r2SCAN+rVV10 run on Na2CuVSe4 (C2), neutral Cu vacancy defect (Va_Cu) finished: change in net magnetic moment per vacancy = 0.00 μ_B
r2SCAN+rVV10 run on Mg4SnAs4 (Pnma), neutral Sn vacancy defect (Vac_Sn) finished: change in net magnetic moment per vacancy = 0.00 μ_B
r2SCAN meta-GGA run on Yb2Si5N8 (Cc), neutral N vacancy defect (Vac_N) finished: change in net magnetic moment per vacancy = 0.02 μ_B
r2SCAN meta-GGA run on Y6N5F (C2/m), neutral N vacancy finished: change in net magnetic moment per vacancy = 0.00 μ_B
r2SCAN meta-GGA run on Ta8CoPt7Ga8 (F-43m), neutral Ga vacancy defect (Vac_Ga) finished: change in net magnetic moment per vacancy = 0.00 μ_B
r2SCAN+rVV10 run on Mg3Se2S (C2), neutral Mg vacancy finished: change in net magnetic moment per vacancy = 2 μ_B
HSE06 hybrid DFT run on Ba2ThZrO6 (P2_1/c), neutral O vacancy defect (Vac_O) finished: change in net magnetic moment per vacancy = 0.00 μ_B
r2SCAN meta-GGA run on Rb3Ac2AuS4 (P2_1/c), neutral S vacancy defect (Vac_S) finished: change in net magnetic moment per vacancy = 0.00 μ_B
r2SCAN meta-GGA run on KNbTeO6 (Ima2), neutral O vacancy finished: change in net magnetic moment per vacancy = 0.00 μ_B
r2SCAN meta-GGA run on Hf4Au2Zn (Cmmm), neutral Zn vacancy finished: change in net magnetic moment per vacancy = 0.00 μ_B
r2SCAN meta-GGA run on K2Mo3O10 (C2/c), neutral O vacancy finished: change in net magnetic moment per vacancy = 2 μ_B
r2SCAN meta-GGA run on Ti3CoNi2Pt6 (P4/mmm), neutral Ni vacancy finished: change in net magnetic moment per vacancy = 0.01 μ_B